{"formula": "H3 La2 P1", "sg": "P-3m1, trigonal", "xc": "r2SCAN", "average La Bader charge [e]": 1.78, "average P Bader charge [e]": -1.63, "average H Bader charge [e]": -0.64}
{"formula": "F8 Te1 Zn2", "sg": "C2/m, monoclinic", "xc": "r2SCAN", "shortest Zn–F bond length [angstrom]": 1.96, "shortest Te–F bond length [angstrom]": 2.08}